Calculated properties

| Compound | Symmetry | System | Functional | Remark | Result |
|---|---|---|---|---|---|
| SiSr | R-3m, rhombohedral | using the SrAl cell parameters | DFT (PBEsol) | - | (ρλ)_c 59.79 10⁻¹⁶ Ω m² |
| InSe2 | C2/m, monoclinic | - | PET-OMat-S+D3(BJ) (machine-learned potential) | - | atomic volume 25.7 Å³/atom |
| Cd2Hg3Te5 | I-4m2, tetragonal | - | DFT (PBEsol) | without LO-TO splitting | highest Γ-point phonon frequency 152 1/cm |
| CdMg2O6Zn3 | P3m1, trigonal | (10-10) in-plane biaxial strain of +1.6% | MACE-MPA-0 (machine-learned potential) | - | strain energy 4.248 meV atom⁻¹; avg. in-plane stress (+ = tension) 3.914 GPa |